formula & symmetry & method & result \\
\hline
BaMnSe$_{2}$ & P2$_{1}$/c, No. 14 & r²SCAN+rVV10 & rms displacement at 298 K (Ba, a) 0.110 Å; rms displacement at 298 K (Ba, b) 0.102 Å; rms displacement at 298 K (Ba, c) 0.121 Å; rms displacement at 298 K (Mn, a) 0.109 Å; rms displacement at 298 K (Mn, b) 0.103 Å; rms displacement at 298 K (Mn, c) 0.131 Å \\
AgCd2AlTe4 & I-42m & r²SCAN+rVV10 & rms displacement at 298 K (Te, c) 0.131 Å; rms displacement at 298 K (Te, perpendicular to c) 0.128 Å \\
Rb3AuGe4 & Pmmn & r2SCAN & rms displacement at 298 K (Ge, a) 0.163 Å; rms displacement at 298 K (Ge, b) 0.158 Å; rms displacement at 298 K (Ge, c) 0.119 Å \\
Ca$_{2}$HfZrO$_{6}$ & P2$_{1}$/c, No. 14 & r2SCAN & rms displacement at 298 K (Ca, a) 0.082 Å; rms displacement at 298 K (Ca, b) 0.079 Å; rms displacement at 298 K (Ca, c) 0.089 Å; rms displacement at 298 K (Hf, a) 0.057 Å; rms displacement at 298 K (Hf, b) 0.055 Å; rms displacement at 298 K (Hf, c) 0.056 Å \\
ordered MgTe$_{0.5}$S$_{0.5}$ & R3m, No. 160 & r²SCAN+rVV10 & rms displacement at 298 K (Mg, c) 0.125 Å; rms displacement at 298 K (Mg, perpendicular to c) 0.130 Å; rms displacement at 298 K (Te, c) 0.120 Å; rms displacement at 298 K (Te, perpendicular to c) 0.126 Å; rms displacement at 298 K (S, c) 0.114 Å; rms displacement at 298 K (S, perpendicular to c) 0.115 Å \\
E-type gadolinium pyrosilicate & Pnma, No. 62 & r2SCAN & rms displacement at 298 K (Gd, a) 0.067 Å; rms displacement at 298 K (Gd, b) 0.065 Å; rms displacement at 298 K (Gd, c) 0.076 Å; rms displacement at 298 K (Si, a) 0.065 Å; rms displacement at 298 K (Si, b) 0.067 Å; rms displacement at 298 K (Si, c) 0.063 Å \\
nisbite (nickel diantimonide) & - & r2SCAN & rms displacement at 298 K (Ni, a) 0.079 Å; rms displacement at 298 K (Ni, b) 0.072 Å; rms displacement at 298 K (Ni, c) 0.078 Å; rms displacement at 298 K (Sb, a) 0.082 Å; rms displacement at 298 K (Sb, b) 0.078 Å; rms displacement at 298 K (Sb, c) 0.082 Å \\
ErCo(CN)$_{6}$ & P6$_{3}$/mmc, No. 194 & r2SCAN & rms displacement at 298 K (Er, c) 0.083 Å; rms displacement at 298 K (Er, perpendicular to c) 0.085 Å; rms displacement at 298 K (Co, c) 0.080 Å; rms displacement at 298 K (Co, perpendicular to c) 0.088 Å; rms displacement at 298 K (C, c) 0.111 Å; rms displacement at 298 K (C, perpendicular to c) 0.126 Å \\
K$_{5}$La$_{4}$Si$_{4}$O$_{16}$F & I$\bar{4}$, No. 82 & r2SCAN & rms displacement at 298 K (O, c) 0.098 Å; rms displacement at 298 K (O, perpendicular to c) 0.096 Å; rms displacement at 298 K (F, c) 0.110 Å; rms displacement at 298 K (F, perpendicular to c) 0.119 Å \\
Ba2WS5 & I4mm & r²SCAN+rVV10 & rms displacement at 298 K (Ba, c) 0.108 Å; rms displacement at 298 K (Ba, perpendicular to c) 0.125 Å; rms displacement at 298 K (W, c) 0.087 Å; rms displacement at 298 K (W, perpendicular to c) 0.105 Å; rms displacement at 298 K (S, c) 0.127 Å; rms displacement at 298 K (S, perpendicular to c) 0.112 Å \\
Ba$_{2}$La$_{4}$CuPtO$_{10}$ & Cmmm, No. 65 & r2SCAN & rms displacement at 298 K (Cu, a) 0.078 Å; rms displacement at 298 K (Cu, b) 0.069 Å; rms displacement at 298 K (Cu, c) 0.061 Å; rms displacement at 298 K (Pt, a) 0.060 Å; rms displacement at 298 K (Pt, b) 0.071 Å; rms displacement at 298 K (Pt, c) 0.055 Å \\
InMoSbO$_{6}$ & P4$_{2}$nm, No. 102 & r2SCAN & rms displacement at 298 K (O, c) 0.067 Å; rms displacement at 298 K (O, perpendicular to c) 0.081 Å \\
alpha-cristobalite beryllium fluoride & P4$_{1}$2$_{1}$2, No. 92 & r2SCAN & rms displacement at 298 K (Be, c) 0.123 Å; rms displacement at 298 K (Be, perpendicular to c) 0.119 Å; rms displacement at 298 K (F, c) 0.149 Å; rms displacement at 298 K (F, perpendicular to c) 0.161 Å \\
CuHg$_{2}$InS$_{4}$ & Pmn2$_{1}$, No. 31 & r2SCAN & rms displacement at 298 K (In, a) 0.118 Å; rms displacement at 298 K (In, b) 0.115 Å; rms displacement at 298 K (In, c) 0.114 Å; rms displacement at 298 K (S, a) 0.118 Å; rms displacement at 298 K (S, b) 0.116 Å; rms displacement at 298 K (S, c) 0.115 Å \\
ScWN$_{3}$ & P2$_{1}$/m, No. 11 & r2SCAN & rms displacement at 298 K (Sc, a) 0.070 Å; rms displacement at 298 K (Sc, b) 0.063 Å; rms displacement at 298 K (Sc, c) 0.078 Å; rms displacement at 298 K (W, a) 0.066 Å; rms displacement at 298 K (W, b) 0.051 Å; rms displacement at 298 K (W, c) 0.070 Å \\
Na$_{2}$Er$_{2}$B$_{2}$TeO$_{10}$ & P2$_{1}$/c, No. 14 & r2SCAN & rms displacement at 298 K (Na, a) 0.122 Å; rms displacement at 298 K (Na, b) 0.119 Å; rms displacement at 298 K (Na, c) 0.142 Å; rms displacement at 298 K (Er, a) 0.066 Å; rms displacement at 298 K (Er, b) 0.063 Å; rms displacement at 298 K (Er, c) 0.062 Å \\
Hf$_{2}$ZrPd$_{4}$Sb$_{4}$ & I$\bar{4}$2m, No. 121 & r2SCAN & rms displacement at 298 K (Hf, c) 0.071 Å; rms displacement at 298 K (Hf, perpendicular to c) 0.070 Å; rms displacement at 298 K (Zr, c) 0.069 Å; rms displacement at 298 K (Zr, perpendicular to c) 0.071 Å; rms displacement at 298 K (Pd, c) 0.077 Å; rms displacement at 298 K (Pd, perpendicular to c) 0.077 Å \\
Na$_{3}$Ca$_{3}$InP$_{4}$ & P6$_{3}$mc, No. 186 & r2SCAN & rms displacement at 298 K (P, c) 0.115 Å; rms displacement at 298 K (P, perpendicular to c) 0.118 Å \\
Ca$_{2}$CrNbO$_{6}$ & P2$_{1}$/c, No. 14 & r²SCAN+U & rms displacement at 298 K (Nb, a) 0.054 Å; rms displacement at 298 K (Nb, b) 0.053 Å; rms displacement at 298 K (Nb, c) 0.053 Å; rms displacement at 298 K (O, a) 0.075 Å; rms displacement at 298 K (O, b) 0.076 Å; rms displacement at 298 K (O, c) 0.076 Å \\
La$_{2}$CuInS$_{5}$ & Cmc2$_{1}$, No. 36 & r2SCAN & rms displacement at 298 K (In, a) 0.097 Å; rms displacement at 298 K (In, b) 0.091 Å; rms displacement at 298 K (In, c) 0.094 Å; rms displacement at 298 K (S, a) 0.090 Å; rms displacement at 298 K (S, b) 0.086 Å; rms displacement at 298 K (S, c) 0.093 Å \\
SrMnOSe & P2$_{1}$/m, No. 11 & r2SCAN & rms displacement at 298 K (Sr, a) 0.112 Å; rms displacement at 298 K (Sr, b) 0.098 Å; rms displacement at 298 K (Sr, c) 0.110 Å; rms displacement at 298 K (Mn, a) 0.116 Å; rms displacement at 298 K (Mn, b) 0.119 Å; rms displacement at 298 K (Mn, c) 0.110 Å \\
SrCaO2 & R-3m & r2SCAN & rms displacement at 298 K (Sr, c) 0.074 Å; rms displacement at 298 K (Sr, perpendicular to c) 0.071 Å; rms displacement at 298 K (Ca, c) 0.073 Å; rms displacement at 298 K (Ca, perpendicular to c) 0.077 Å; rms displacement at 298 K (O, c) 0.082 Å; rms displacement at 298 K (O, perpendicular to c) 0.082 Å \\
PbInBr$_{3}$ & P2$_{1}$/m, No. 11 & r²SCAN+rVV10 & rms displacement at 298 K (Pb, a) 0.158 Å; rms displacement at 298 K (Pb, b) 0.136 Å; rms displacement at 298 K (Pb, c) 0.196 Å; rms displacement at 298 K (In, a) 0.207 Å; rms displacement at 298 K (In, b) 0.205 Å; rms displacement at 298 K (In, c) 0.245 Å \\
BaFe$_{2}$Se$_{3}$ & Pmc2$_{1}$, No. 26 & r²SCAN+rVV10 & rms displacement at 298 K (Ba, a) 0.117 Å; rms displacement at 298 K (Ba, b) 0.151 Å; rms displacement at 298 K (Ba, c) 0.162 Å; rms displacement at 298 K (Fe, a) 0.093 Å; rms displacement at 298 K (Fe, b) 0.105 Å; rms displacement at 298 K (Fe, c) 0.112 Å \\